{"compound": "Ruddlesden-Popper-type Ca₃Ti₂O₇", "system": "Cmc21 symmetry, no applied stress, a ≤ b in the frame of the ideal RP cell", "method": "DFT (PBEsol)", "remark": "not checked against measurements", "mean polar displacement of Ti along a [Å]": 0.053, "mean polar displacement of Ti along b [Å]": 0.053, "mean polar displacement of Ti along c [Å]": 0.000}
{"compound": "Ruddlesden-Popper Sr2TiO4", "system": "(001) film clamped to the lattice of SrMoO3, space group Fmm2, the ideal Ruddlesden-Popper cell's axes a ≤ b", "method": "DFT (PBEsol)", "remark": "not checked against measurements; functionals disagree on how polar it is; its symmetry isn't settled", "mean polar displacement of Ti along a [Å]": 0.047, "mean polar displacement of Ti along b [Å]": 0.047, "mean polar displacement of Ti along c [Å]": 0.000}
{"compound": "rutile TiO2", "system": "(100) film clamped to the lattice of WO2, space group C2, the ideal rutile cell's axes", "method": "r²SCAN+rVV10", "remark": "not checked against measurements; one mode may be slightly unstable; undoped rutile TiO2 comes out much too soft", "mean polar displacement of Ti along a [Å]": 0.000, "mean polar displacement of Ti along b [Å]": 0.000, "mean polar displacement of Ti along c [Å]": 0.001, "ionic polarization from formal charges [μC/cm²]": 0.2}
{"compound": "TiO₂:Sc,F (rutile, 2 Sc_Ti + 2 F_O in 8 f.u.)", "system": "energetically most favorable arrangement found, stress-free (P1), referred to the ideal rutile cell with a ≤ b", "method": "DFT (PBEsol)", "remark": "not checked against measurements; undoped rutile TiO2 comes out much too soft; includes local shifts around the defects", "mean polar displacement of Ti along a [Å]": 0.026, "mean polar displacement of Ti along b [Å]": 0.022, "mean polar displacement of Ti along c [Å]": 0.112}
{"compound": "rutile TiO2 with 1 Al for Ti and 1 interstitial H in 8 formula units", "system": "lowest arrangement found, (110) film at 0% biaxial strain, space group P1, the ideal rutile cell's axes a ≤ b", "method": "DFT (PBEsol)", "remark": "not checked against measurements; undoped rutile TiO2 comes out much too soft; includes local shifts around the defects", "mean polar displacement of Ti along a [Å]": 0.046, "mean polar displacement of Ti along b [Å]": 0.004, "mean polar displacement of Ti along c [Å]": 0.053}
{"compound": "rutile TiO₂ supercell (8 formula units) with 1 C substituting for Ti", "system": "stress-free, space group Cm, the ideal rutile cell's axes a ≤ b", "method": "DFT (PBEsol)", "remark": "not checked against measurements; undoped rutile TiO2 comes out much too soft; includes local shifts around the defects", "mean polar displacement of Ti along a [Å]": 0.046, "mean polar displacement of Ti along b [Å]": 0.011, "mean polar displacement of Ti along c [Å]": 0.000}
{"compound": "Ruddlesden-Popper-type Sr₃Ti₂O₇ with 1 K and 1 Ta substituting for Sr and Ti, respectively, per 2 formula units", "system": "lowest arrangement found, stress-free, space group Amm2, the ideal Ruddlesden-Popper cell's axes a ≤ b", "method": "DFT (PBEsol)", "remark": "not checked against measurements; its symmetry isn't settled; includes local shifts around the defects", "mean polar displacement of Ti along a [Å]": 0.000, "mean polar displacement of Ti along b [Å]": 0.000, "mean polar displacement of Ti along c [Å]": 0.020}
{"compound": "rutile TiO2 with 2 B for Ti and 1 O vacancy in 12 formula units", "system": "lowest arrangement found, stress-free, space group P1, the ideal rutile cell's axes a ≤ b", "method": "DFT (LDA)", "remark": "not checked against measurements; the rutile cell is partly reconstructed; the rutile cell can't hold a distortion that may lower it; undoped rutile TiO2 comes out much too soft; includes local shifts around the defects", "mean polar displacement of Ti along a [Å]": 0.062, "mean polar displacement of Ti along b [Å]": 0.033, "mean polar displacement of Ti along c [Å]": 0.037}
{"compound": "perovskite CaTiO3 with 2 N for O and 1 O vacancy in 8 formula units", "system": "lowest arrangement found, stress-free, space group P1, pseudocubic axes a ≤ b ≤ c", "method": "DFT (PBEsol)", "remark": "not checked against measurements; includes local shifts around the defects", "mean polar displacement of Ti along a [Å]": 0.015, "mean polar displacement of Ti along b [Å]": 0.033, "mean polar displacement of Ti along c [Å]": 0.035}
{"compound": "rutile TiO₂ codoped with 1 Er_Ti and 1 Ta_Ti per 8 f.u.", "system": "stress-free Cm structure, most stable atomic arrangement found, ideal rutile cell setting (a ≤ b)", "method": "DFT (LDA)", "remark": "not checked against measurements; undoped rutile TiO2 comes out much too soft; includes local shifts around the defects", "mean polar displacement of Ti along a [Å]": 0.027, "mean polar displacement of Ti along b [Å]": 0.027, "mean polar displacement of Ti along c [Å]": 0.001}
{"compound": "rutile TiO₂ supercell (8 formula units) with 1 Si substituting for Ti", "system": "(001) layer, +2% equibiaxial strain, C2 space group, rutile aristotype axes a ≤ b", "method": "DFT (LDA)", "remark": "not checked against measurements; functionals disagree on how polar it is; undoped rutile TiO2 comes out much too soft; includes local shifts around the defects", "mean polar displacement of Ti along a [Å]": 0.001, "mean polar displacement of Ti along b [Å]": 0.001, "mean polar displacement of Ti along c [Å]": 0.000}
{"compound": "a (110) superlattice of rutile TiO2 and SnO2", "system": "1 and 1 cation planes in turn, stress-free, space group Pm, the ideal rutile cell's axes a ≤ b", "method": "DFT (LDA)", "remark": "not checked against measurements; undoped rutile TiO2 comes out much too soft", "mean polar displacement of Ti along a [Å]": 0.125, "mean polar displacement of Ti along b [Å]": 0.125, "mean polar displacement of Ti along c [Å]": 0.043}
{"compound": "SrTiO₃ crystallized in a perovskite lattice", "system": "(110) film clamped to the lattice of BaSnO3, space group Cc, pseudocubic axes a ≤ b", "method": "r²SCAN+rVV10", "remark": "not checked against measurements; omits the quantum motion that keeps real SrTiO3 non-polar", "mean polar displacement of Ti along a [Å]": 0.126, "mean polar displacement of Ti along b [Å]": 0.126, "mean polar displacement of Ti along c [Å]": 0.194}
{"compound": "perovskite BaTiO3 with 2 Zr for Ti in 8 formula units", "system": "one quasi-random cell, stress-free, space group Cm, pseudocubic axes a ≤ b ≤ c", "method": "r²SCAN+rVV10", "remark": "not checked against measurements; includes local shifts around the defects", "mean polar displacement of Ti along a [Å]": 0.079, "mean polar displacement of Ti along b [Å]": 0.079, "mean polar displacement of Ti along c [Å]": 0.178}
{"compound": "rutile TiO₂ supercell (16 formula units) containing 1 oxygen vacancy and 2 Al substituting for Ti", "system": "lowest-energy ordering sampled, (101) thin film, 50% of the misfit with MoO₂ accommodated elastically, P1 structure, undistorted rutile axes", "method": "DFT (PBEsol)", "remark": "not checked against measurements; the rutile cell can't hold a distortion that may lower it; for one orientation of the dopants; undoped rutile TiO2 comes out much too soft; includes local shifts around the defects", "mean polar displacement of Ti along a [Å]": 0.017, "mean polar displacement of Ti along b [Å]": 0.024, "mean polar displacement of Ti along c [Å]": 0.055}
{"compound": "perovskite SrTiO3 with 1 Y for Ti and 1 interstitial H in 4 formula units", "system": "lowest arrangement found, stress-free, space group P1, pseudocubic axes a ≤ b ≤ c", "method": "r²SCAN+rVV10", "remark": "not checked against measurements; omits the quantum motion that keeps real SrTiO3 non-polar; includes local shifts around the defects", "mean polar displacement of Ti along a [Å]": 0.003, "mean polar displacement of Ti along b [Å]": 0.014, "mean polar displacement of Ti along c [Å]": 0.137}